Crystal, Case, Theory, Remark, Change in E_ads with respect to the pristine surface (positive = less strongly bound) [eV]
O adatom on Mo(110) precovered with 11.4 O atoms per nm², 1.75 nm² of surface per periodic cell, rev-vdW-DF2, this method missed its lab check on clean surfaces; the layer rearranges into a lower form than its reference; the clean surface's cell may differ in width, 0.81
NH3 adsorbed on (0001)-oriented Ru precovered with ethylbenzene at 1.3 × 10¹⁴ molecules/cm², "1.59 nm² cell, PhEt: ethylbenzene", rev-vdW-DF2, this method missed its lab check on clean surfaces; the clean surface's cell may differ in width, 0.20